Computed values

## amorphous HfO₂ surface bearing 6.7 OH groups per nm², reaction O-H* + HfCp(NMe2)3 → O-Hf(C5H5)(NMe2)2* + HNMe2 (HfCp(NMe2)3 = (cyclopentadienyl)tris(dimethylamido)hafnium) at a full inhibitor layer of 2,2,6,6-tetramethyl-3,5-heptanedione (enol) (bound by Hthd + OH* → C11H19O2* + H2O; 1.7 per nm²), 1.19 nm² cell, gas at 10 Pa
transition-state theory on rev-vdW-DF2//r²SCAN+rVV10 results
remark: not checked against measurements; from a constrained structure, not a true saddle; one patch of a glass that a learned potential made; with estimated vibrations
Arrhenius activation energy of the reaction from the adsorbed state (250 °C): 4.50 eV
log10 of the rate constant of the reaction from the adsorbed state in s⁻¹ (250 °C): -35.2
log10 of the reaction probability per collision (250 °C): -48.9

## amorphous Si₃N₄, surface groups: 4.3 NH₂/nm² + 4.3 NH/nm², reaction N-H* + HfCl4 → N-HfCl3* + HCl at a full inhibitor layer of hexafluoroacetylacetone (enol) (bound by Hhfac + NH2* → C5HO2F6* + NH3; 1.7 per nm²), less one molecule per cell,, 1.16 nm² cell, gas at 10 Pa
transition-state theory on optB88-vdW//r²SCAN+rVV10 results
remark: not checked against measurements; an unconfirmed saddle; its edge-sharing tetrahedra may be unusually reactive; one patch of a glass that a learned potential made; the slab has a lower form; with estimated vibrations
Arrhenius activation energy of the reaction from the adsorbed state (250 °C): 1.30 eV
log10 of the rate constant of the reaction from the adsorbed state in s⁻¹ (250 °C): 0.5
log10 of the reaction probability per collision (250 °C): -0.4

## amorphous Al₂O₃ surface bearing 7.2 OH groups per nm², reaction O-H* + SiHCl3 → O-SiHCl2* + HCl, 1.11 nm² cell, gas at 10 Pa
transition-state theory on optB88-vdW//r²SCAN+rVV10 results
remark: r2SCAN+rVV10 missed its lab check on sticking probabilities; includes a surface proton's move; one patch of a glass that a learned potential made; other bonds change too; the slab has a lower form
Arrhenius activation energy of the reaction from the adsorbed state (250 °C): 0.13 eV
log10 of the rate constant of the reaction from the adsorbed state in s⁻¹ (250 °C): 11.6

## clean (100) surface of TiN, reaction [C4H9O3P]H* + MoOCl4 → [C4H9O3P]MoOCl3* + HCl at a full inhibitor layer of butylphosphonic acid (bound by BuPO3H2 → PC4H10O3* + ½ H2; 5.6 per nm²), less one molecule per cell,, 1.78 nm² cell, gas at 10 Pa
transition-state theory on r²SCAN+rVV10 results
remark: not checked against measurements; each molecule is taken to wait as the bound ion; the adsorbed precursor is ionized, so this holds only at about one per cell; with estimated vibrations
Arrhenius activation energy of the reaction from the adsorbed state (400 °C): 0.95 eV
log10 of the prefactor of the reaction from the adsorbed state in s⁻¹ (400 °C): 10.9
log10 of the rate constant of the reaction from the adsorbed state in s⁻¹ (400 °C): 3.8

## amorphous SiO2 with 4.1 OH per nm², reaction O-H* + Ru(tmm)(CO)3 → O-Ru(CO)3(tmm·H)* (Ru(tmm)(CO)3 = tricarbonyl(trimethylenemethane)ruthenium) at a full inhibitor layer of benzotriazole (bound by benzotriazole + OH* → C6H4N3* + H2O; 2.1 per nm²), less one molecule per cell,, 1.45 nm² cell, gas at 10 Pa
transition-state theory on rev-vdW-DF2//r²SCAN+rVV10 results
remark: not checked against measurements; a lower path may exist; one patch of a glass that a learned potential made; the reference layer relaxed to a lower form; the slab has a lower form; with estimated vibrations
Arrhenius activation energy of the reaction from the adsorbed state (250 °C): 1.47 eV
log10 of the rate constant of the reaction from the adsorbed state in s⁻¹ (250 °C): -1.2
log10 of the reverse rate constant in s⁻¹ (250 °C): 0.2
log10 of the forward rate per site in s⁻¹, ignoring the reverse reaction (250 °C): -9.3

## clean Ru(0001), reaction Ru(EtCp)2 → C14H17Ru* + H* (by C-H scission; Ru(EtCp)2 = bis(ethylcyclopentadienyl)ruthenium) at a full inhibitor layer of thiophene (bound by thiophene → C4H4S*; 2.5 per nm²), less one molecule per cell,, 1.57 nm² cell, gas at 10 Pa
transition-state theory on rev-vdW-DF2//r²SCAN+rVV10 results
remark: not checked against measurements; an unconfirmed saddle; with estimated vibrations
Arrhenius activation energy of the reaction from the adsorbed state (250 °C): 0.51 eV
log10 of the rate constant of the reaction from the adsorbed state in s⁻¹ (250 °C): 8.0
log10 of the reverse rate constant in s⁻¹ (250 °C): 10.0
log10 of the reaction probability per collision (250 °C): -1.6

## clean Cu(111), reaction Ru(EtCp)2 → C14H17Ru* + H* (by C-H scission; Ru(EtCp)2 = bis(ethylcyclopentadienyl)ruthenium) at a full inhibitor layer of aniline (bound by aniline → C6H6N* + ½ H2; 5.4 per nm²), less one molecule per cell,, 1.48 nm² cell, gas at 10 Pa
transition-state theory on r²SCAN+rVV10 results
remark: not checked against measurements; with estimated vibrations
Arrhenius activation energy of the reaction from the adsorbed state (250 °C): 2.02 eV
log10 of the prefactor of the reaction from the adsorbed state in s⁻¹ (250 °C): 13.9
log10 of the rate constant of the reaction from the adsorbed state in s⁻¹ (250 °C): -5.6
log10 of the reverse rate constant in s⁻¹ (250 °C): 9.3
log10 of the reaction probability per collision (250 °C): -18.4

## clean W(110), reaction Hf(NMe2)4 → C8H23HfN4* + H* (by C-H scission; Hf(NMe2)4 = tetrakis(dimethylamido)hafnium) at a full inhibitor layer of methanethiol (bound by MeSH → CH3S* + ½ H2; 8.1 per nm²), less one molecule per cell,, 1.48 nm² cell, gas at 10 Pa
transition-state theory on optB88-vdW//r²SCAN+rVV10 results
remark: not checked against measurements; an unconfirmed saddle; the reference layer relaxed to a lower form; with estimated vibrations
Arrhenius activation energy of the reaction from the adsorbed state (250 °C): 2.70 eV
log10 of the rate constant of the reaction from the adsorbed state in s⁻¹ (250 °C): -17.5
log10 of the reaction probability per collision (250 °C): -28.3

## clean Mo(110), reaction ZnEt2 → ZnEt* + Et* (ZnEt2 = diethylzinc) at a full inhibitor layer of aniline (bound by aniline → C6H6N* + ½ H2; 2.6 per nm²), less one molecule per cell,, 1.54 nm² cell, gas at 10 Pa
transition-state theory on rev-vdW-DF2//r²SCAN+rVV10 results
remark: not checked against measurements; from a constrained structure, not a true saddle; with estimated vibrations
Arrhenius activation energy of the reaction from the adsorbed state (250 °C): 0.18 eV
log10 of the rate constant of the reaction from the adsorbed state in s⁻¹ (250 °C): 11.4
log10 of the reverse rate constant in s⁻¹ (250 °C): 6.2
log10 of the reaction probability per collision (250 °C): 0.0

## Cu₂O(100) slab with 5.6 bridge-bonded OH per nm² (native Cu oxide model), reaction [C4H9S]* + HfCl4 → Cl* + [C4H9S]HfCl3 at a full inhibitor layer of butanethiol (bound by BuSH + OH* → C4H9S* + H2O; 5.6 per nm²), 1.43 nm² cell, gas at 10 Pa
transition-state theory on HSE06-D3(BJ)//r²SCAN+rVV10 results
remark: not checked against measurements; from a constrained structure, not a true saddle; with estimated vibrations
Arrhenius activation energy of the reaction from the adsorbed state (250 °C): 3.64 eV
log10 of the rate constant of the reaction from the adsorbed state in s⁻¹ (250 °C): -22.6
log10 of the reaction probability per collision (250 °C): -36.4

## disordered RuO2 layer on Ru(0001), with 3.8 OH per nm² (a model of ruthenium's native oxide), reaction O-H* + WF6 → O-WF5* + HF, 1.57 nm² cell, gas at 10 Pa
transition-state theory on rev-vdW-DF2//r²SCAN+rVV10 results
remark: this method missed its lab check on sticking probabilities; a lower path may exist; includes a rearrangement of the surface; its electronic state is in doubt; one patch of a glass that a learned potential made; with estimated vibrations
Arrhenius activation energy of the reaction from the adsorbed state (250 °C): 0.77 eV
log10 of the rate constant of the reaction from the adsorbed state in s⁻¹ (250 °C): 5.9

## clean Co(0001), reaction Hf(NMe2)4 → Hf(NMe2)3* + NMe2* (Hf(NMe2)4 = tetrakis(dimethylamido)hafnium) at a full inhibitor layer of acetic acid (bound by AcOH → C2H3O2* + ½ H2; 6.8 per nm²), less one molecule per cell,, 1.47 nm² cell, gas at 10 Pa
transition-state theory on rev-vdW-DF2//r²SCAN+rVV10 results
remark: not checked against measurements; from a constrained structure, not a true saddle; the top may be a constrained point on the way into the layer; with estimated vibrations
Arrhenius activation energy of the reaction from the adsorbed state (250 °C): 0.70 eV
log10 of the rate constant of the reaction from the adsorbed state in s⁻¹ (250 °C): 5.3
log10 of the reverse rate constant in s⁻¹ (250 °C): 9.3
log10 of the forward rate per site in s⁻¹, ignoring the reverse reaction (250 °C): -3.7